{"compound": "monoclinic BaNbF7", "space_group": "P2_1/m", "method": "r2SCAN shifted to the HSE06 gap", "E_onset (direct absorption, α = 1/μm) [eV]": 7.08, "computed optical absorption onset relative to Eg [eV]": 0.12, "E_onset (direct absorption, α = 10/μm) [eV]": 7.60, "direct-transition absorption coefficient α(589 nm) [per μm]": 0.00, "ideal PCE at 0.5 μm absorber thickness (direct transitions only) [%]": 0.0}